Calculated properties

Formula; Symmetry; Theory; Result
HfWPtS6; P3m1, #156; rVV10; "elastic constant C33 44.87 GPa; elastic constant C44 15.76 GPa; Hill-averaged Poisson ratio 0.234"
Ti2CAs; P63/mmc, #194; DFT (PBEsol); "elastic constant C33 315.5 GPa; elastic constant C44 158.5 GPa; Hill-averaged Poisson ratio 0.294; polycrystalline longitudinal sound velocity 7.121 km/s; transverse elastic wave velocity in the polycrystal 3.847 km/s; θ_D from elastic constants 545.0 K"
Ca3Mg2Cu2As4; P-3m1, #164; DFT (PBEsol); "elastic constant C33 87.31 GPa; elastic constant C44 41.26 GPa; Hill-averaged Poisson ratio 0.217; polycrystalline longitudinal sound velocity 5.276 km/s; transverse elastic wave velocity in the polycrystal 3.172 km/s; θ_D from elastic constants 379.4 K"
ZrOsSi; P-62m, #189; DFT (PBEsol); "elastic constant C33 299.8 GPa; elastic constant C44 136.7 GPa; Hill-averaged Poisson ratio 0.277; polycrystalline longitudinal sound velocity 5.939 km/s; transverse elastic wave velocity in the polycrystal 3.298 km/s; θ_D from elastic constants 437.0 K"